Computed values

* NiCp(NO) adsorbed on Al/Ni-terminated NiAl(110) precovered with 10.7 H per nm², surface cell area 0.94 nm²: RPBE//rev-vdW-DF2 (remark: the same calculation in rev-vdW-DF2 missed its lab check on clean surfaces; the layer rearranges into a higher form than its reference, and a lower one may exist) Ead (negative = bound) -0.24 eV, adsorption energy penalty vs. the clean surface (positive = weaker binding) 0.33 eV
* adsorbed MoF6 on the hydroxylated (001) surface of monoclinic HfO2, with 7.6 bridging OH groups per nm², adsorbed without dissociation, 0.95/nm²: r2SCAN+rVV10 (remark: not checked against measurements; at best metastable, as a reacted form is lower in r2SCAN+rVV10) energy of adsorption, negative when adsorption is favorable -1.66 eV
* Ru(CO)4 adsorption on the Ru/Si-terminated CsCl-type RuSi(110) surface bearing 4.1 I per nm², surface cell area 0.97 nm²: rev-vdW-DF2 (remark: this method missed its lab check on clean surfaces) Ead (negative = bound) -2.33 eV
* hexafluorobutadiene adsorbed on bare GaN(10-10), coverage 1.01 per nm², intact: r2SCAN+rVV10 (remark: not checked against measurements) energy of adsorption, negative when adsorption is favorable -3.56 eV
* SiMe3Cl adsorbed on Pt(111), with a quarter layer of O in fcc hollows (2×2), adsorbed without dissociation, 0.94/nm²: vdW-DF2 (remark: not checked against measurements; at best metastable, as a reacted form is lower in r2SCAN+rVV10) energy of adsorption, negative when adsorption is favorable -0.53 eV
* OH adsorbed on bare 4H-SiC(11-20), adsorbed without dissociation, 0.93/nm²: RPBE-D3//r2SCAN+rVV10 (remark: the same calculation in r2SCAN+rVV10 missed its lab check) energy of adsorption, negative when adsorption is favorable -4.09 eV
* Si3H8 adsorbed on Si-terminated CoSi2(111) precovered with 1.3 iPr-amd per nm², 1.49 nm² cell, iPr-amd: N,N'-diisopropylacetamidinate: r2SCAN+rVV10//rev-vdW-DF2 (remark: the same calculation in rev-vdW-DF2 missed its lab check on clean surfaces) Ead (negative = bound) -0.39 eV
* Pt(MeCp)Me3 adsorbed on Ge(100)-(2×1), with one Cl on each dimer atom, adsorbed without dissociation, 0.78/nm²: HSE06-D3//r2SCAN+rVV10 (remark: not checked against measurements) energy of adsorption, negative when adsorption is favorable -0.55 eV
* methanol adsorbed on clean ZrN(100), adsorbed without dissociation, 0.73/nm²: vdW-DF2 (remark: the same calculation in r2SCAN+rVV10 missed its lab check; the program warned about an electronic state) energy of adsorption, negative when adsorption is favorable -0.82 eV
* SiH3Cl on the Co/Si-terminated CoSi(100) surface at an initial Si adatom coverage of 13.7 nm⁻², surface cell area 1.17 nm²: r2SCAN+rVV10//rev-vdW-DF2 (remark: the same calculation in rev-vdW-DF2 missed its lab check on clean surfaces; the slab's lower magnetic state isn't used) Ead (negative = bound) -0.35 eV
* MoF6 adsorbed on bare TiN(111), ending in Ti, coverage 1.08 per nm², intact: vdW-DF2 (remark: the same calculation in r2SCAN+rVV10 missed its lab check; at best metastable, as a reacted form is lower in r2SCAN+rVV10) energy of adsorption, negative when adsorption is favorable -4.68 eV
* Rh(MeCp)(chd) adsorbed on Rh(111) precovered with 7.6 CO per nm², 1.57 nm² cell, chd: 1,3-cyclohexadiene: r2SCAN+rVV10//rev-vdW-DF2 (remark: the same calculation in rev-vdW-DF2 missed its lab check on clean surfaces; the slab's lower magnetic state isn't used) Ead (negative = bound) -2.62 eV, adsorption energy penalty vs. the clean surface (positive = weaker binding) -0.89 eV
* CO2/hydroxylated wz-ZnO(0001) with a bridging OH coverage of 5.6 nm⁻², adsorbed without dissociation, 0.92/nm²: rev-vdW-DF2//r2SCAN+rVV10 (remark: not checked against measurements; the slab has an unscreened polarization field; a bond of the surface opens) energy of adsorption, negative when adsorption is favorable -1.33 eV
* Al(C2H5)3 on Al-terminated RuAl(100) with a preadsorbed CO density of 7.4 × 10¹⁴ cm⁻², surface cell area 1.07 nm²: optB88-vdW//rev-vdW-DF2 (remark: the same calculation in rev-vdW-DF2 missed its lab check on clean surfaces; the layer rearranges into a lower form than its reference) Ead (negative = bound) -1.37 eV
* Pt(MeCp)Me3 adsorbed on bare β-Si3N4(0001), coverage 0.67 per nm², intact: HSE06-D3//r2SCAN+rVV10 (remark: not checked against measurements; partly dissociated, with a bond stretched by over 18%; the surface is metastable, as it has a lower form; at best metastable, as a reacted form is lower in r2SCAN+rVV10) energy of adsorption, negative when adsorption is favorable -2.68 eV
* HCHO on the (111) surface of iridium precovered with 7.8 CO species per nm², surface cell area 1.03 nm²: rev-vdW-DF2 (remark: this method missed its lab check on clean surfaces; the layer rearranges into a higher form than its reference, and a lower one may exist) Ead (negative = bound) -0.70 eV
* HNMe2 adsorbed on fluorinated bixbyite Y2O3(111), with 9.3 F per nm², adsorbed without dissociation, 0.52/nm²: rev-vdW-DF2//r2SCAN+rVV10 (remark: not checked against measurements; one of several forms of this termination) energy of adsorption, negative when adsorption is favorable -1.04 eV
* adsorbed CF2 on a bare monoclinic WO3 (001) surface, adsorbed without dissociation, 0.92/nm²: RPBE-D3//r2SCAN+rVV10 (remark: not checked against measurements; a self-trapped state could be lower; the gap nearly closes, so it's sensitive to the cell and method) energy of adsorption, negative when adsorption is favorable -1.61 eV
* Al(CH3CH(CH2)CH3)Cl2 adsorbate on the Al-terminated ZrAl3(110) surface (D0₂₃ structure): r2SCAN+rVV10//rev-vdW-DF2 (remark: the same calculation in rev-vdW-DF2 missed its lab check) Ead (negative = bound) -2.19 eV, formation energy relative to Al(s), CH4(g), HCl(g) and H2(g) -1.55 eV
* pyridine/clean TaC(100), adsorbed without dissociation, 0.78/nm²: rev-vdW-DF2 (remark: the same calculation in r2SCAN+rVV10 missed its lab check) energy of adsorption, negative when adsorption is favorable -1.30 eV
* adsorbed CH3C(CH2)NH2 on Ni–Si-terminated NiSi(010) (lattice constants ordered b < a < c): optB88-vdW//rev-vdW-DF2 (remark: the same calculation in rev-vdW-DF2 missed its lab check) Ead (negative = bound) -2.37 eV, formation energy referenced to gas-phase CH4, NH3 and H2 0.85 eV
* MoO2I2 on the (110) surface of molybdenum precovered with 3.6 C2H5 species per nm², surface cell area 1.12 nm²: r2SCAN+rVV10//rev-vdW-DF2 (remark: the same calculation in rev-vdW-DF2 missed its lab check on clean surfaces) Ead (negative = bound) -5.69 eV
* monatomic fluorine adsorbed on the Si-terminated (112) facet of tetragonal-phase WSi2 after adsorption of 12.9 oxygen atoms per square nanometer, surface cell area 1.24 nm²: RPBE//rev-vdW-DF2 (remark: the same calculation in rev-vdW-DF2 missed its lab check on clean surfaces; the surface itself rearranges; may include a further rebuilding of the surface) Ead (negative = bound) -5.27 eV, adsorption energy penalty vs. the clean surface (positive = weaker binding) -0.01 eV
* SiMe3(NMe2) adsorbed on bare rutile GeO2(110), adsorbed without dissociation, 0.93/nm²: RPBE-D3//r2SCAN+rVV10 (remark: not checked against measurements; depends on the slab's thickness; at best metastable, as a reacted form is lower in r2SCAN+rVV10) energy of adsorption, negative when adsorption is favorable -0.93 eV